When the surface reaction H2O* → OH* + H* on the (111) face of iridium at an initial methylcyclopentadienyl (MeCp) coverage of 1.9 nm⁻² (slab cell with a surface area of 1.61 nm²) is calculated with harmonic transition-state theory on optB88-vdW//rev-vdW-DF2 (remark: the same calculation in rev-vdW-DF2 missed its lab check on clean surfaces' barriers; any barrier to entering the layer is left out), the log10 of the reaction probability per collision from the gas (300 °C, if the layer doesn't block it) is -4.6.